crystal  case  method  remark  result
amorphous SiZrON (29.3 at.% Si, 9.8 at.% Zr, 26.8 at.% O and 34.1 at.% N)  -  r²SCAN+rVV10  a learned potential made the glass  harmonic phonon specific heat at 100 K 0.180 J/g·K; harmonic phonon specific heat at 150 K 0.304 J/g·K; harmonic phonon specific heat at 200 K 0.412 J/g·K; harmonic phonon specific heat at 250 K 0.503 J/g·K; harmonic phonon specific heat at 300 K 0.579 J/g·K; harmonic phonon specific heat at 400 K 0.691 J/g·K
amorphous In₂O₃  Mg_In defect  DFT-HSE06  this method failed its lab check; a learned potential made the glass  SD of the (0/-1) level above EV over sites 0.22 eV
amorphous W₃Zr  -  DFT-r2SCAN  a learned potential made the glass; some cells are partly ordered  dens. 14.8 g/cm3
amorphous Ge25As17Se44Te14  -  r²SCAN+rVV10  a learned potential made the glass  dielectric constant (electronic part) 8.77; static relative permittivity 13.7